DFT results

Formula & Symmetry & Functional & Remark & E$_{form}$ [eV/atom] \\
\hline
SrCo3B & Imma & LDA & doubtful: it includes the strain energy of another functional's geometry & 0.0 \\
Mn$_{2}$Pt$_{2}$Ni$_{7}$ & No. 12 & r²SCAN & doubtful: it includes the strain energy of another functional's geometry & -0.1 \\
WPt$_{2}$Se$_{4}$Te$_{2}$ & No. 8 & rev-vdW-DF2 & - & -0.2 \\
CrAl & No. 227 & GGA-PBEsol & - & -0.1 \\
CoNi$_{3}$ & No. 139 & r²SCAN & - & 0.0 \\
NaCaSb & No. 216 & RPA@r2SCAN & - & -0.9 \\
CdAlBSnO6 & R3 & GGA-PBEsol & - & -2.0 \\
ScZrFeGe$_{2}$ & No. 12 & TM & doubtful: it includes the strain energy of another functional's geometry & -0.8 \\